Computed values

Task: estimate the r²SCAN result for intermetallic LaPd2Au (Pmma).
Answer: C55 14.9 GPa

Q: What does r2SCAN+rVV10 with HSE06 band edges give for trigonal BaZnO2 (10-10)/tetragonal Bi2O2Se (101)?
A: The Ec(BaZnO2) - Ec(Bi2O2Se) is 2.37 eV.

Task: estimate the HSE06+SOC result for valence-band holes in cesium octahydridotriborate (Cmcm).
Answer: S (600 K, doping 1e+18 cm⁻³) 820 uV/K, S (600 K, doping 1e+19 cm⁻³) 621 uV/K, S (600 K, doping 1e+20 cm⁻³) 423 uV/K and S (600 K, doping 1e+21 cm⁻³) 223 uV/K

Q: What does HSE06+SOC give for IrSbAs (P21/c)?
A: The Seebeck coeff. (intrinsic, 3rd most conductive direction, 600 K) is -98 uV/K.